| Compound | Space group | System | Method | Remark | Result |
|---|---|---|---|---|---|
| gas-phase dissociation Fe(CO)4(PMe3) → Fe(CO)3(PMe3) + CO | - | - | PBE0-D3(BJ)//ωB97X-D3(BJ) | not checked against measurements; the double hybrid and the other functionals disagree; a ground state's spin is unsure | bond strength (BDE, 0 K) 1.79 eV |
| Mn_3/SiO$_{2}$(101) (α-cristobalite, 2.4 OSiMe3 nm⁻², 2.4 OH nm⁻²) | - | lowest form found, unreacted with the surface | DFT-PBEsol | the same calculation in r2SCAN+rVV10 missed its lab check; an atom lies within the surface; may include a change of the surface itself; includes the cost of raising sunken adatoms to the surface; rests on an intact structure that is metastable against reacting with the surface; its magnetic state differs between methods | binding energy per atom relative to isolated adatoms (positive = bound) 0.90 eV; binding energy of one atom to the rest of the adsorbed cluster, relative to an isolated adatom (positive if bound) 1.87 eV |
| surface reaction Rh(CH$_{2}$CHCH$_{2}$)$_{3}$_ads → Rh(CH$_{2}$CHCH$_{2}$)$_{2}$_ads + CH$_{2}$CHCH$_{2}$_ads on Rh(211) with an O precoverage of 7.9 × 10¹⁴ atoms/cm² | - | 1.78 nm² cell | r2SCAN+rVV10//rev-vdW-DF2 | the same calculation in rev-vdW-DF2 missed its lab check on clean surfaces' barriers; the slab's lower magnetic state isn't used | intrinsic activation energy of the surface step, from the adsorbed reactant 0.31 eV; transition-state energy referenced to the vapour-phase reactant -2.21 eV |
| lone Cl atom on free-standing 2D h-BN with a 6-atom ring vacancy, the pore rim of 6 atoms each carrying one H | - | where it lands | r2SCAN+rVV10 | - | highest harmonic normal-mode frequency of the guest with all host atoms fixed 300 cm-1; guest harmonic frequency ω (mode 2 in descending order, sheet held rigid) 170 cm-1; harmonic frequency of the adsorbate's 3rd highest mode (substrate held fixed) 104 cm-1 |
| In$_{0.5}$Ga$_{0.5}$As(110) (clean surface) | - | F atom (in F3S, which has no bond to the surface; bonded to S; F-S 1.57 Å; one of 2 alike) of reacted SF6 (split into F3S (with no bond to the surface), F (on In), F (on As) and F (on Ga)), coverage 0.69 per nm² | r2SCAN+rVV10 | the alloy is an ordered stand-in; other products may be lower | z − z(top heavy atom of the adsorbate-free surface) 3.4 Å |
| 3C-SiC | F-43m | Sc on Si's site, in its lowest form at each charge | DFT-HSE06 | not checked against measurements | (0/-1) charge transition level above the VBM at -1.5% hydrostatic volume change 0.583 eV; (0/-1) charge transition level above the VBM at +1.5% hydrostatic volume change 0.552 eV; charge transition level ε(0/-1) relative to the VBM at -2% biaxial strain in the (001) plane, most favorable defect orientation 0.522 eV; charge transition level ε(0/-1) relative to the VBM at +2% biaxial strain in the (001) plane, most favorable defect orientation 0.402 eV; (0/-1) charge transition level above the VBM at -1% strain under uniaxial stress along [110], most favorable defect orientation 0.510 eV; (0/-1) charge transition level above the VBM at +1% strain under uniaxial stress along [110], most favorable defect orientation 0.522 eV |
| a-Si$_{3}$N$_{4}$ with 4.3 NH$_{2}$ sites/nm² and 4.3 NH sites/nm² | - | band of the antisymmetric N-H stretch of NH2 bonded to Si (the lower in wavenumber of 2 such; one mode per cell) at the reacting site after the step N-H* + SiMe3(NMe2) → N-SiMe3* + HNMe2, 1.2 nm² cell | DFT-PBEsol | not checked against measurements; one small patch, and a learned potential made the glass; the product may have lower forms | I$_{IR}$ per cell (E ⊥ surface) 0.2 km/mol |
| substitutional nitrogen impurity (N_O) in amorphous In-Ga-Zn-O of composition In:Ga:Zn = 1:1:4 | - | at an O site originally bonded to Ga at 1.83 Å, Zn at 1.98 Å, In at 2.05 Å, Fermi level at the conduction band minimum, against ½N2 and ½O2 | DFT-HSE06 | a learned potential made the glass; not checked against measurements, and a related check on crystals missed; one site in one model; includes a lasting rearrangement of the glass | charged-state formation energy (q = +1) 4.93 eV |
| clean AlAs(110) | - | reaction Sb(CH3)3(g) → Sb(CH3)2* + CH3* (dissociative adsorption; Sb(CH3)2 goes to the As atom and CH3 to the Al atom) at two bonded surface atoms (bare Al and bare As), 1.36 nm² cell | rev-vdW-DF2//r2SCAN+rVV10 | r2SCAN+rVV10 missed its lab check on barriers; a higher saddle may lie on the way | ΔE‡ relative to the adsorbed reactants 1.45 eV; barrier height measured from the separated reactants 0.34 eV; reverse activation energy 1.86 eV |
| elementary step CH$_{3}$CHI* + * → CH$_{2}$CHI* + H* on Pt(111) | - | - | harmonic transition-state theory on RPBE//rev-vdW-DF2 | - | log10 k$_{fwd}$ (s⁻¹) at 200 °C 2.5; log10 k$_{fwd}$ (s⁻¹) at 300 °C 4.3; log10 k$_{fwd}$ (s⁻¹) at 400 °C 5.5; lg(k$_{rev}$/s⁻¹) at 300 °C, site-normalised, unit coverages 5.3 |
| amorphous mixed oxide of indium, gallium and zinc in the atomic proportions 2:3:1 | - | O atom (neighbours Ga at 1.96 Å (which has 5 O), Zn at 1.98 Å (4 O), In at 2.07 Å (5 O), In at 2.48 Å (6 O)), defect-free, quenched sample 2, 1 eV broadening, energy scale calibrated to ZnO's measured peak | LAK with a full core hole on r2SCAN geometries | such values missed their lab check; a learned potential made the glass | O K-edge absorption threshold (taken at a cross-section of 0.25 Mb) 531.56 eV; O K-edge XAS centroid (528–548 eV) 538.74 eV; O K-edge NEXAFS peak position (1st of 3) 534.4 eV; O K-edge absorption peak energy (2nd of 3 peaks) 538.4 eV; O K-edge XANES peak position (peak 3 of 3) 547.2 eV |
| Si(100)-(2×1), with one Br on each dimer atom | - | removal of one surface atom as SiBr(g), 1.18 nm² cell | HSE06//r2SCAN+rVV10 | not checked against measurements; an upper bound | ΔE$_{rem}$ (minimum over sites found, any ligands supplied by the surface) 5.89 eV |
| bare InP(110) surface with no adsorbates | - | band of the symmetric C-H stretch of CH3 bonded to Si (3 modes per cell) at the reacting site after the step SiMe3(NMe2) → SiMe3* + NMe2*, 1.5 nm² cell | rev-vdW-DF2 | the product may have lower forms | mean length of the bonds involved in the stretch 1.104 Å |
| K on Ru's site in amorphous Ru46W28N26 | - | mean over sites | PBEsol on r2SCAN geometries | not checked against measurements; a learned potential made the glass; only 2 sites gave a value | substitutional formation energy referenced to bulk K and bulk Ru 3.42 eV |
| ZnTe | F-43m | Cd on Zn's site at the perfect screw dislocation, Burgers vector 1/2⟨110⟩, line along ⟨110⟩, lowest core structure found, one defect per 17.3 Å of line | dielectric-dependent r2SCAN hybrid on r2SCAN geometries | the same calculation in r2SCAN missed its lab check in Si | E$_{b}$ to the dislocation (q = 0, E$_{b}$ > 0 attractive) 0.20 eV |
| polar orthorhombic HfO$_{2}$ | Pca2$_{1}$ | C-Ti pair (C$_{\mathrm{O}}$–Ti$_{\mathrm{Hf}}$), charge -1, spin 1/2, on the O site with 3 Hf at a mean 2.10 Å, about C1 symmetry, nucleus: O with 3 Hf at 2.04 to 2.14 Å, 2.73 Å from the atom with the most spin | DFT-HSE06 | this charge is never the stable one; the electron may be partly the host's own | isotropic ¹⁷O hyperfine constant A$_{iso}$ -17.3 MHz; anisotropic ¹⁷O hyperfine coupling constant b (A∥ = a + 2b) -6.02 MHz; e²qQ/h for ¹⁷O 1.77 MHz; EFG asymmetry parameter η 0.48; Voronoi spin population of the atom 0.040 electrons; site-projected net spin of s character (PAW sphere) 0.002 electrons |